With r2SCAN+rVV10, we obtain for the (100) surface of MgCdSe2 (P-4m2) a surface energy of 0.56 J/m2.

With r2SCAN, we obtain for a hexagonal Au₃BaMg₂(21-30) slab (P6/mmm) (remark: perhaps lowered by a distortion) a surface energy of 0.64 J/m2.

Calculations on the (1 1 0) facet of coloradoite (HgTe) with r2SCAN+rVV10 yield a surface energy of 0.26 J/m2.

With r2SCAN, we obtain for a triclinic B₄La₂O₉(0 1 0) slab (P-1) a surface energy of 0.83 J/m2.

With r2SCAN, we obtain for a monoclinic Li₃O₄Ta(1 0 0) slab (P2/c) a surface energy of 0.74 J/m2.

With r2SCAN+rVV10, we obtain for an orthorhombic CF₅NOS(1 1 0) slab (Pnma) a surface energy of 0.12 J/m2.

Calculations on the (013) surface of Ir2Pd (Immm) with r2SCAN yield a surface energy of 2.15 J/m2.

With r2SCAN, we obtain for an orthorhombic Mg₁₆S₁₅Sb(1 1 1) slab (Fmm2) a surface energy of 0.59 J/m2.